{"formula": "monoclinic hafnium oxide", "case": "point defect V_O, on O bonded to 4 Hf at 2.20 Å on average, magnetization 1 μB per cell at charge +1 and 0 μB per cell at charge 0, not the lowest-energy form at charge +1", "xc": "r²SCAN", "remark": "the host also self-traps holes; such values missed their lab check", "emission FWHM at 0 K for hole capture in charge state 0 [eV]": 0.47}